Computed values

## GaP [F-43m], C on Ga's site at the intrinsic stacking fault on (111), charge +1
HSE06 on r2SCAN geometries (VASP) results
remark: not checked against measurements; uncertain by about 0.005 eV from the potential step across the fault
dopant segregation energy at the site closest to the fault plane, taken from the side of the polar fault with the lower dopant energy, negative values meaning segregation is favored: 0.016 eV
dopant segregation energy at the most favorable site near the fault, taken from the side of the polar fault with the lower dopant energy, negative values meaning segregation is favored: -0.030 eV

## GaSb [F-43m, cubic], Sc_Ga at the (110) APB, in the q = 0 charge state
PBEsol on rescaled r2SCAN geometries (VASP) results
remark: not checked against measurements
E_seg at the site nearest the fault plane, negative for binding: 0.496 eV
E_seg at the most stable site near the fault, negative for binding: -0.039 eV

## GaAs [F-43m, cubic], As_Ga at the (111) extrinsic stacking fault, in the q = 0 charge state
HSE06 on r2SCAN geometries (VASP) results
remark: not checked against measurements
E_seg at the site nearest the fault plane, negative for binding: -0.111 eV
E_seg at the most stable site near the fault, negative for binding: -0.108 eV

## Re [P63/mmc], Ga on Re's site at the I2 stacking fault on (0001)
r2SCAN results
remark: not checked against measurements; the reference site may not be converged
E_seg at the site nearest the fault plane, negative for binding: 0.177 eV
E_seg at the most stable site near the fault, negative for binding: -0.002 eV

## InAs [F-43m, cubic], N substituting for As at the (111) coherent twin boundary, rotational twin, defect charge q = 0
PBEsol on r2SCAN geometries results
remark: not checked against measurements
E_seg at the site nearest the fault plane, negative for binding: -0.011 eV

## ZnO [P63mc], interstitial Cu at the prismatic stacking fault on (11-20), with a shift of 1/2[1-101], charge +1
HSE06 on r2SCAN geometries results
remark: not checked against measurements
defect–fault interaction energy at the energetically preferred fault site, negative if attractive: -1.595 eV

## AlP [F-43m], Mn on Al's site at the intrinsic stacking fault on (111), charge -1
HSE06 on r2SCAN geometries results
remark: not checked against measurements
dopant segregation energy at the site closest to the fault plane, taken from the side of the polar fault with the lower dopant energy, negative values meaning segregation is favored: 0.009 eV
dopant segregation energy at the most favorable site near the fault, taken from the side of the polar fault with the lower dopant energy, negative values meaning segregation is favored: -0.017 eV

## Cl in place of one Ni atom 1.4 Å below the Al-terminated NiAl(100) surface
rev-vdW-DF2 results
remark: this method missed its lab check on pure metals; metastable, as the impurity lies over 1 eV lower away from the site
segregation energy ΔE_seg referenced to a like site 4.3 Å beneath the surface (negative values favour this site): -0.39 eV